Computed values

TiNiGeV(100) slab [Pmn21], 4.2 Å film / optB88-vdW / work function 4.52 eV
MgLuIn3Ga3 [P-4m2], neutral magnesium on the gallium site (next to 2 Ga, 6 In, 2 Lu and 2 Mg), 32-atom cell / PBE+D4 / density of states N(E) averaged over approximately E_F ± 0.4 eV 0.423 states/eV per atom
CaAg(100) slab [Cmcm], 8.2 Å film / GGA-PBEsol / density of states N(E) averaged over approximately E_F ± 0.2 eV 0.614 states/eV per atom
2H-aluminium nitride(11-20) slab, 6.2 Å film / GGA-PBEsol / calculated electronic band gap 2.81 eV [expt.: bulk AlN (P63mc): band gap = 6.1 eV (direct)]